r²SCAN predicts that La2Ir3CuGa4 (P-4m2) has a volume of 18.9 Å³ per atom. r²SCAN gives manganese thorium selenide (MnThSe3) (No. 63) a shear modulus of 33.7 GPa, a Young's modulus of 87.3 GPa, a Poisson ratio of 0.30, a density of 7.17 g/cm³, a hydrostatic bulk modulus of 68.3 GPa and a universal anisotropy index of 0.28. r²SCAN predicts that intermetallic Mg8In2Sn (No. 12) has an interband ε2 (0.5 eV) of 131, an interband ε2 (0.75 eV) of 80, an interband ε2 (1 eV) of 57, an interband ε2 (1.25 eV) of 43, an interband ε2 (1.5 eV) of 33 and an interband ε2 (2 eV) of 20. r²SCAN+rVV10 gives sodium lanthanum actinium sulfide (Na2LaAcS4) (No. 10) a hole mass (normal to the bc plane) of 1.3 m_e, a hole mass (along c) of 2.3 m_e and a hole mass (along b) of 2.3 m_e.